* TaMnIr2 (space group I-4m2, No. 119): rMS-RPBEl (remark: not the ground state) N(E) within ~0.2 eV of E_F 0.770 states/eV per atom, average v_F 2.753 10⁵ m/s, spin polarisation in the vicinity of the Fermi level 32.81 %, maximum local spin moment 2.925 Bohr magnetons